Simulation summary

La2ScAlO6 (space group I4/m) by DFT (PBE) -> conduction-band effective mass 0.68 m_e
B4N3As (space group P-6m2, no. 187), using the B4N3P cell parameters by DFT-LDA -> conduction-band effective mass 0.10 m_e
PdPtS4O10 (space group P-1, no. 2), using the PdPtSe4O10 cell parameters by rVV10 -> conduction-band effective mass 2.76 m_e
MgGe3Zn2O6 (space group P3m1, no. 156), using the MgSn3Zn2O6 cell parameters by rVV10 -> conduction-band effective mass 0.58 m_e
Zn2Ga3AlO8 (space group R-3m) by DFT (PBEsol) -> conduction-band effective mass 0.26 m_e
silicon pyrophosphate (SiP2O7) (space group P6_3/m, no. 176), under biaxial strain of +2% in the (0001) plane by DFT (PBEsol) -> conduction-band effective mass 0.54 m_e
rutile TiO2 (space group P42/mnm), -2.4% uniaxial strain along [001] by PBE+U (remark: doubtful) -> conduction-band effective mass 0.86 m_e; vs measured: unstrained TiO2 (anatase, I41/amd): electron mass 1 m_e (single crystal)
Ba2ZrGeO6 (space group Amm2, no. 38) by r²SCAN+rVV10 -> conduction-band effective mass 0.38 m_e
AlB5N6 (space group Amm2), at 3 GPa by PBE+D3(BJ) -> conduction-band effective mass 0.53 m_e
HfGeSi2O8 (space group R3m, no. 160) by DFT (PBE) -> conduction-band effective mass 0.62 m_e
δ-gallium selenide, [11-20] axis strained by +1%, remaining dimensions unchanged by DFT-LDA -> conduction-band effective mass 0.10 m_e; vs measured: unstrained GaSe (hexagonal, P63/mmc): electron mass 1.6 m_e (along c)
TaNbO5 (space group I4mm, no. 107), at 8 GPa by GLLB-SC -> conduction-band effective mass 0.51 m_e